| formula | system | theory | remark | quadrupole coupling eQVzz/h of ⁷⁵As [MHz] | net spin on the atom (in its Voronoi cell) [electrons] |
|---|---|---|---|---|---|
| As1 Ga1 | pair made of As-site Se and a vacant Ga site (Se_As–Va_Ga), charge -1, spin 1/2, about Cs symmetry, nucleus: As with 4 Ga at 2.45 to 2.49 Å, 4.17 Å from the atom with the most spin, mean of 2 alike | r2SCAN on HSE06 geometries | probably depends on the cell's size | 14.5 | 0.041 |